Simulation summary

PBE gives hcp Hf (P63/mmc) (at 1.5 GPa) a near-Fermi-level density of states (DOS, window half-width ≈ 0.2 eV) of 0.790 states/eV per atom and a ⟨v_F⟩ of 3.644 10⁵ m/s.

PBEsol predicts that gamma′-Pt3Al (-0.8% biaxial strain in the (001) plane) has a near-Fermi-level density of states (DOS, window half-width ≈ 0.2 eV) of 0.664 states/eV per atom, a ⟨v_F⟩ of 3.876 10⁵ m/s, a strain-induced change in total energy of 2.248 meV atom⁻¹ and an average of the two in-plane principal stresses (tension taken as positive) of -2.940 GPa.

r2SCAN predicts that Ga2InAsSb2 (I-4m2) (remark: doubtful: the k-mesh, or the interpolation on it, may be too coarse) has a near-Fermi-level density of states (DOS, window half-width ≈ 0.2 eV) of 0.358 states/eV per atom.

PBEsol gives CoCu (P-6m2) (+1% uniaxial strain along [11-20]) a near-Fermi-level density of states (DOS, window half-width ≈ 0.2 eV) of 1.042 states/eV per atom, a ⟨v_F⟩ of 3.070 10⁵ m/s, a spin polarisation in the vicinity of the Fermi level of -65.79 %, a highest spin magnetic moment among all atomic sites of 1.565 Bohr magnetons and a strain-induced change in total energy of 0.679 meV atom⁻¹.

r2SCAN predicts that InB2Sb3 (Fmm2) has a near-Fermi-level density of states (DOS, window half-width ≈ 0.2 eV) of 0.146 states/eV per atom.

r2SCAN predicts that Fe2SeTe (P4mm) has a near-Fermi-level density of states (DOS, window half-width ≈ 0.2 eV) of 0.637 states/eV per atom, a ⟨v_F⟩ of 3.536 10⁵ m/s, a spin polarisation in the vicinity of the Fermi level of 34.20 % and a highest spin magnetic moment among all atomic sites of 2.534 Bohr magnetons.

PBE predicts that MnNiP (P-62m) has a near-Fermi-level density of states (DOS, window half-width ≈ 0.2 eV) of 0.640 states/eV per atom, a spin polarisation in the vicinity of the Fermi level of -56.67 % and a highest spin magnetic moment among all atomic sites of 2.414 Bohr magnetons.

r2SCAN predicts that rutile NbO2 (at 6 GPa) has a near-Fermi-level density of states (DOS, window half-width ≈ 0.2 eV) of 0.437 states/eV per atom.

r2SCAN predicts that HfTi2N3 (I4/mmm) has a near-Fermi-level density of states (DOS, window half-width ≈ 0.2 eV) of 0.358 states/eV per atom.

revPBE gives PtPdSi2 (Pmn21) a near-Fermi-level density of states (DOS, window half-width ≈ 0.2 eV) of 0.251 states/eV per atom.

LAK gives AlMoN2 (P63/mmc) a near-Fermi-level density of states (DOS, window half-width ≈ 0.2 eV) of 0.291 states/eV per atom.

LDA gives SnWSeTe3 (P3m1) a near-Fermi-level density of states (DOS, window half-width ≈ 0.2 eV) of 0.348 states/eV per atom.